Simulation summary

With mBEEF, we obtain for a neutral missing titanium atom (V(Ti)) (next to 1 Pd, 4 Rh and 9 Ti) in PdRhTi₄ [No. 123] (relative to the pure elements, supercell of 54 atoms) (remark: doubtful: it includes the strain energy of another functional's geometry) a defect formation enthalpy ΔHf of 3.48 eV.
With HSE06 hybrid DFT, we obtain for a neutral Y-on-Hf antisite in Y2HfN3 [P-3m1] (24-atom cell, from the pure elements) (remark: doubtful: it includes the strain energy of another functional's geometry) a defect formation enthalpy ΔHf of -0.02 eV.
With HSE06 hybrid DFT, we obtain for neutral antisite aluminum on the lithium sublattice (Al(Li)) in AlLiRb₂H₆ [No. 164] (relative to the pure elements, supercell of 60 atoms) a defect formation enthalpy ΔHf of 3.24 eV.
Calculations on a neutral Sb vacancy (site 2 of 5) in Ga6PSb5 [Pm] (24-atom cell, from the pure elements) with HSE06 hybrid DFT (remark: doubtful: it includes the strain energy of another functional's geometry) yield a defect formation enthalpy ΔHf of 2.88 eV.
With DFT (PBEsol), we obtain for a neutral missing titanium atom (V(Ti)) (8-fold site) in Mn₄WTi₅ [No. 123] (relative to the pure elements, supercell of 40 atoms) a defect formation enthalpy ΔHf of 4.49 eV.
Calculations on neutral antisite sulfur on the tellurium sublattice (S(Te)) in Zn₃S₂Te [No. 44] (relative to the pure elements, supercell of 30 atoms) with DFT-LDA (remark: doubtful: it includes the strain energy of another functional's geometry) yield a defect formation enthalpy ΔHf of -0.53 eV.
Calculations on a neutral oxygen interstitial defect (Oᵢ) in Sc₂S₃ [No. 15] (30-atom supercell, Sc-rich conditions) with MS2 (remark: doubtful: it includes the strain energy of another functional's geometry) yield a defect formation enthalpy ΔHf of -1.08 eV.
With PET-OMat-S (machine-learned potential), we obtain for a neutral missing tin atom (V(Sn)) in ordered Sn₀.₂₅Si₀.₇₅ [No. 12] (32-atom supercell, Si-rich conditions) a defect formation enthalpy ΔHf of 1.43 eV.
With SevenNet-l3i5 (machine-learned potential), we obtain for a neutral hydrogen interstitial defect (Hᵢ) in ordered WSe₀.₅Te₁.₅ [No. 164] (relative to the pure elements, supercell of 48 atoms) (remark: doubtful: it includes the strain energy of another functional's geometry) a defect formation enthalpy ΔHf of 1.16 eV.
With DFT (PBEsol), we obtain for a neutral missing sulfur atom (V(S)) (site 4 of 4) in ordered Hg₀.₁₂₅Zn₀.₈₇₅S₀.₅Te₀.₅ [No. 156] (relative to the pure elements, supercell of 48 atoms) a defect formation enthalpy ΔHf of 3.53 eV.
With r2SCAN+rVV10, we obtain for a neutral C interstitial in Mg2NiIn8 [P4/mmm] (33-atom cell, from the pure elements) (remark: doubtful: it includes the strain energy of another functional's geometry) a defect formation enthalpy ΔHf of 2.51 eV.
With r2SCAN meta-GGA, we obtain for a neutral missing sulfur atom (V(S)) in ordered MgS₀.₅Te₀.₅ [No. 160] (relative to the pure elements, supercell of 64 atoms) a defect formation enthalpy ΔHf of 4.82 eV.